Calculations on MnFeB2 (Amm2) with r2SCAN+DMFT at 600 K with a fixed double counting, paramagnetic, with an assumed rate for phonons yield a ρ_DMFT(600 K) of 88 uOhm cm. With r2SCAN+DMFT at 600 K with a fixed double counting, paramagnetic, with an assumed rate for phonons, we obtain for TaMn₃Ni₁₂ (Im3̄m) (double counting: fixed, bands: r2scan, kelvin: 600) a ρ_DMFT(600 K) of 105 uOhm cm. Calculations on C15 HfCo2 (Fd-3m) with r2SCAN+DMFT at 600 K with a fixed double counting, paramagnetic, with an assumed rate for phonons (remark: with mostly assumed scattering) yield a ρ_DMFT(600 K) of 53.2 uOhm cm and a Seebeck coefficient S of the paramagnetic phase at T = 600 K from DMFT of -24 uV/K. Calculations on Nd₂Fe₁₅Co₂ (R3̄m) with r2SCAN+DMFT at 600 K with a fixed double counting, paramagnetic, with an assumed rate for phonons yield a ρ_DMFT(600 K) of 97 uOhm cm. With r2SCAN+DMFT at 600 K with a fixed double counting, paramagnetic, with an assumed rate for phonons, we obtain for Mn₁₄FeGa (Cmmm) a ρ_DMFT(600 K) of 131 uOhm cm and a DMFT Seebeck coefficient at 600 K of -4.3 uV/K. Calculations on Fe₄AlGe (C2/m) with r2SCAN+DMFT at 600 K with a fixed double counting, paramagnetic, with an assumed rate for phonons yield a ρ_DMFT(600 K) of 111 uOhm cm and a DMFT Seebeck coefficient at 600 K of -1.6 uV/K. Calculations on cementite-type Fe₃B with r2SCAN+DMFT at 600 K with a fixed double counting, paramagnetic, with an assumed rate for phonons yield a ρ_DMFT(600 K) of 93 uOhm cm. Calculations on TiFeCoSi (F4̄3m) with r2SCAN+DMFT at 600 K with a fixed double counting, paramagnetic, with an assumed rate for phonons yield a ρ_DMFT(600 K) of 156 uOhm cm. Calculations on Sr₅Ti₅O₁₃ (P1̄) with r2SCAN+DMFT at 600 K, paramagnetic, with an assumed rate for phonons (remark: with mostly assumed scattering) yield a ρ_DMFT(600 K) of 402 uOhm cm. With r2SCAN+DMFT at 600 K with a fixed double counting, paramagnetic, with an assumed rate for phonons, we obtain for ErFe₂Co₂B (Cmm2) a ρ_DMFT(600 K) of 103 uOhm cm. Calculations on ZrMn6Ga2Sn4 (P6/mmm) with r2SCAN+DMFT at 600 K with a fixed double counting, paramagnetic, with an assumed rate for phonons yield a ρ_DMFT(600 K) of 212 uOhm cm and a Seebeck coefficient S of the paramagnetic phase at T = 600 K from DMFT of 0.0 uV/K. With r2SCAN+DMFT at 600 K with a fixed double counting, paramagnetic, with an assumed rate for phonons, we obtain for half-Heusler MnNiSb (F4̄3m) a ρ_DMFT(600 K) of 195 uOhm cm and a Seebeck coefficient S of the paramagnetic phase at T = 600 K from DMFT of 15 uV/K.